DFT results

## SiH4 adsorbed on F-precovered Mo(110) with 10.7 F atoms per nm², surface cell area 1.12 nm²
rev-vdW-DF2 results
remark: the layer rearranges into a higher form than its reference, and a lower one may exist; an adsorbed state may be short-lived; it may split as it lands; the layer has a lower arrangement that the search missed
d_min(Si–Mo), adsorbate Si to surface Mo: 2.56 angstrom
d_min(H–Mo), adsorbate H to surface Mo: 1.82 angstrom
maximum Si–H bond distance in the adsorbate: 1.77 angstrom